Computed values

| Compound | Space group | Case | Method | Remark | Result | experiment |
|---|---|---|---|---|---|---|
| (010) Au₂O₃ surface | No. 43 | thickness t = 9.6 Å | SevenNet-0+D3(BJ) (machine-learned potential) | - | γ_surf 1.01 J/m2 | - |
| (110) TiVMnFe surface | No. 99 | thickness t = 4.1 Å | AM05 | doubtful | work function 4.01 eV | - |
| Cd₂Sn₃O₈ | No. 12 | neutral Cd vacancy defect, 26-atom host supercell, chemical potentials taken from the elemental phases | PBE | - | formation energy 5.68 eV | - |
| SiGe | No. 45 | - | Tersoff (force field) | - | V/N 19.6 Å³ per atom | - |
| BiSb₃Se₄Te₂ | No. 6 | - | SCAN | doubtful: it includes the strain energy of another functional's geometry | formation energy per atom -0.18 eV/atom | - |
| (10-10) Hf₃As₂S₃ surface | No. 189 | thickness t = 6.2 Å | PBEsol | - | mean nearest-neighbour distance 2.423 angstrom; vertical distance between the film's topmost and bottommost nuclei 4.449 angstrom; min. internuclear distance 2.237 angstrom | - |
| InGa₂PAs₂ | No. 156 | Si at the Ga position (next to 1 As and 3 P), substituted fraction x = 1/8 | BLYP | doubtful: it includes the strain energy of another functional's geometry | substitutional energy 1.18 eV | - |
| LaYNb₂O₈ | No. 5 | neutral Nb vacancy defect (site 1 of 2), 24-site supercell | PBE | - | computed maximum bandgap in the neighbourhood of the Fermi energy 2.524 eV; computed HOMO-LUMO gap 0.000 eV | - |
| YScCu₂ | No. 123 | - | LDA | - | N(E) within ~0.4 eV of EF 0.757 states/eV per atom; ΔE_mix vs. Pm-3m YCu and Pm-3m ScCu 33.57 meV atom⁻¹ | - |
| Si2Ge2H | - | sheet, with F for the outermost H | PBE | - | E_vac − E_VBM 6.73 eV | - |
| Pt2Si | I4/mmm | (100) surface, 3.9 Å film | PBEsol | - | mean nearest-neighbour distance 2.410 angstrom; vertical distance between the film's topmost and bottommost nuclei 1.948 angstrom; min. internuclear distance 2.410 angstrom | - |
| Zr2CS MAX phase | P63/mmc | (11-20) surface, 8.5 Å film | PET-OMat-S (machine-learned potential) | - | γ_surf 2.06 J/m2 | - |
| ZnTe | F-43m | (110) surface, 4.4 Å film | HSE06@PBE | - | computed lowest direct bandgap 3.155 eV | bulk ZnTe (F-43m): band gap 2.2 eV (approximate) |
| ScZn₁₂ | No. 12 | neutral H in an interstitial position, 26-site supercell | r²SCAN | - | N(E) within ~0.4 eV of EF 0.203 states/eV per atom | - |
| Sn2SSe | Amm2 | sheet, 1 layer | rev-vdW-DF2 | - | hole conductivity effective mass (directional harmonic mean) 0.135 mₑ | - |
| Zr3HfCr2N6 | P-62m | - | TPSS | doubtful: it includes the strain energy of another functional's geometry | ΔE_mix vs. P-6m2 ZrHfN₂ and P-6m2 ZrCrN₂ 1.419 meV atom⁻¹ | - |